free-standing (0001) La2O3 slab (hexagonal, P-3m1) comprising 6 cation layers, indexed on a 3.9 × 3.9 × 6.1 Å cell, 2×2 cell, bare, doped with 1 Al for La per 53 Å² cell, dopants in the outermost cation layer by one-shot HSE06 on r2SCAN+rVV10 orbitals and geometries (remark: not checked against measurements; includes a lasting rearrangement of the host) -> solution energy (taking up corundum and giving off hexagonal La2O3) 0.618 eV per Al
a free-standing (101) film of 6 cation layers cut from tetragonal (P42/nmc) ZrO2, indexed on a 3.6 × 3.6 × 5.2 Å cell, 1×2 cell, bare, doped with 2 Al for Zr and 1 O vacancy per 91 Å² cell, dopants in the second cation layer by LDA on r2SCAN+rVV10 geometries (remark: not checked against measurements; includes a move of the O vacancy to the surface) -> E_sol (α-Al2O3 and m-ZrO2 references) 0.572 eV per Al, change in E_vac(dopant side) − E_vac(far side) due to doping -0.49 eV